* SrBa2O3 (space group Immm): rigid-ion Morse (force field) bulk modulus 62 GPa
* WCoCuAl (space group P4mm): EAM (force field) (remark: doubtful: it relaxed to a cell whose proportions differ from the given one's by over 8%) bulk modulus 157 GPa
* Rb2NaLiSe2 (space group P-4m2): DFT-PBEsol bulk modulus 23 GPa
* NiAs-type ScTe: DFT-r2SCAN bulk modulus 66 GPa
* Al2In4NSb2As3 (space group Pm): PET-OMat-S (machine-learned potential) bulk modulus 52 GPa
* AlIn3Sc3N7 (space group R3m): PET-OMAD-S (machine-learned potential) bulk modulus 196 GPa
* CsCaBrCl2 (space group P4/mbm): DFT-PBEsol bulk modulus 24 GPa
* HfSc2Au (space group P4/mmm): DFT-HSE06 bulk modulus 91 GPa
* InTlNa2Br4 (space group P2/m): DFT-PBEsol bulk modulus 21 GPa
* BiLaNa2Se4 (space group P2/m): PET-OMat-S (machine-learned potential) bulk modulus 34 GPa
* Zr2HfN (space group Immm): PET-MAD-S 1.6 (machine-learned potential) bulk modulus 109 GPa
* Zn3Ba3SbAs2H3 (space group R3): HSEsol bulk modulus 52 GPa